Calculations on a niobium-on-cadmium substitution in cubic cadmium telluride (spin state with total moment 1 μB for defect charge +2 and 2 μB for defect charge +1) with DD-r²SCAN yield a transition level ε(+2/+1) measured from the VBM of 0.16 eV and a transition level ε(+2/+1) measured down from the CBM of 1.64 eV. Calculations on a platinum-on-indium substitution in ordered In0.125Al0.875N in Cm, No. 8 (ordered alloy) with r²SCAN with HSE06 band edges (remark: spin-orbit coupling matters here, and is left out; less sure for a partly filled d or f shell; the host's gap may be too narrow) yield a transition level ε(+2/+1) measured from the VBM of 0.89 eV, a transition level ε(+2/+1) measured down from the CBM of 3.64 eV, a transition level ε(+1/0) measured from the VBM of 1.66 eV, a transition level ε(+1/0) measured down from the CBM of 2.87 eV, a transition level ε(0/−1) measured from the VBM of 2.87 eV and a transition level ε(0/−1) measured down from the CBM of 1.66 eV. Calculations on an oxygen divacancy (V_O–V_O) in corundum (aluminum oxide) (spin state with total moment 1 μB for defect charge +3 and 0 μB for defect charge +2) with HSE (remark: one charge is never the lowest (negative U); the pair isn't bound at some charges) yield a transition level ε(+3/+2) measured from the VBM of 2.68 eV and a transition level ε(+3/+2) measured down from the CBM of 5.43 eV. With HSE, we obtain for a sodium-on-magnesium substitution in ordered Mg0.25Zn0.75Se in P-43m, No. 215 (ordered alloy) (remark: not converged with the cell's size; a lower state may be missing; a charge may not be stable; the host's gap may be too narrow; not checked against measurements) a transition level ε(+1/0) measured from the VBM of 0.20 eV, a transition level ε(+1/0) measured down from the CBM of 2.44 eV, a transition level ε(0/−1) measured from the VBM of 0.26 eV and a transition level ε(0/−1) measured down from the CBM of 2.38 eV. Calculations on a cobalt-on-tin substitution in cassiterite (stannic oxide) (spin state with total moment 3 μB for defect charge 0 and 4 μB for defect charge -1, metastable form of the defect at charge 0) with DD-r²SCAN yield a transition level ε(0/−1) measured from the VBM of 1.00 eV and a transition level ε(0/−1) measured down from the CBM of 2.99 eV. Calculations on the manganese-cadmium pair (Mn_Ga–Cd_Ga) in wurtzite gallium(III) nitride (most stable geometry for each charge state) with HSE (remark: not checked against measurements) yield a transition level ε(+1/0) measured from the VBM of 0.89 eV, a pressure derivative of the (+1/0) level position above the valence-band maximum of 5 meV/GPa and a rate of change with pressure of E_C − E_T for the (+1/0) level of 33 meV/GPa. Calculations on the titanium-lanthanum pair (Ti_Hf–La_Hf) in hafnon (hafnium orthosilicate) (most stable geometry for each charge state) with DD-r²SCAN (remark: not checked against measurements) yield a transition level ε(+1/0) measured from the VBM of 0.95 eV, a pressure derivative of the (+1/0) level position above the valence-band maximum of -6 meV/GPa and a rate of change with pressure of E_C − E_T for the (+1/0) level of 30 meV/GPa. Calculations on an interstitial Ni atom in a-SiOₓ (x = 1.75) (average of the lowest-energy sites of the cells) with r²SCAN+rVV10 on r²SCAN geometries (remark: not checked against measurements; the glass is a bond-switching model) yield a transition level ε(+2/+1) measured from the VBM of 0.05 eV, a transition level ε(+1/0) measured from the VBM of 1.55 eV and a transition level ε(0/−1) measured from the VBM of 3.71 eV. With HSE, we obtain for an iridium-on-zinc substitution in wurtzite zinc(II) oxide in P63mc, No. 186 (spin state with total moment 1 μB for defect charge +2 and 2 μB for defect charge +1) a transition level ε(+2/+1) measured from the VBM of 1.51 eV and a transition level ε(+2/+1) measured down from the CBM of 1.03 eV. Calculations on a gold-on-titanium substitution in rutile titania (spin state with total moment 0 μB for defect charge +1 and 1 μB for defect charge 0) with r²SCAN (remark: one charge is never the lowest (negative U); depends on the cell's size; a lower state was found; this method missed its lab check) yield a transition level ε(+1/0) measured from the VBM of 1.15 eV and a transition level ε(+1/0) measured down from the CBM of 1.06 eV. Calculations on B on Si's site next to a vacancy of O in Si2N2O in Cmc21 (in its lowest form at each charge) with r²SCAN (remark: not checked against measurements) yield a transition level ε(+1/0) measured from the VBM of 2.08 eV, a pressure derivative of the (+1/0) level position above the valence-band maximum of -2 meV/GPa and a rate of change with pressure of E_C − E_T for the (+1/0) level of 68 meV/GPa. Calculations on the hydrogen-arsenic pair (H_i–As_Ga) in zinc-blende gallium(III) arsenide in F-43m, No. 216 (spin state with total moment 1 μB for defect charge 0 and 0 μB for defect charge -1) with HISS (remark: one charge is never the lowest (negative U); this method missed its lab check) yield a transition level ε(0/−1) measured from the VBM of 1.28 eV and a transition level ε(0/−1) measured down from the CBM of 0.44 eV.